formula & case & method & remark & result \\
\hline
reaction Ru(C6H6)(tmm)* → Ru(C6H6)* + tmm* on Ru(0001) precovered with 10.1 O per nm² & 1.59 nm² cell, tmm: trimethylenemethane & r²SCAN+rVV10//rev-vdW-DF2 & the same calculation in rev-vdW-DF2 missed its lab check on clean surfaces' barriers; the path may rise further; only an estimate, as no saddle converged & activation energy (E_a) relative to the adsorbed reactant state 0.69 eV; TS energy vs. gas-phase reactant -0.69 eV \\
CH3OH* dissociation to CH3O* + H* on (CH3)3CN/Mo(110) with 2.9 (CH3)3CN species/nm² & 1.75 nm² cell & r²SCAN+rVV10//rev-vdW-DF2 & the same calculation in rev-vdW-DF2 missed its lab check on clean surfaces' barriers & activation energy (E_a) relative to the adsorbed reactant state 0.24 eV; reverse barrier referenced to the products adsorbed separately 2.10 eV \\